First-principles data

formula, symmetry, system, theory, remark, energy measured from that of the C222 ordering with an unlike-pair fraction of 67% [meV/atom]
SnSi2O6, No. 21, "P2 ordering, 33% unlike pairs", DFT (r2SCAN), doubtful: a label or description may not fit the structure that was computed, 21.14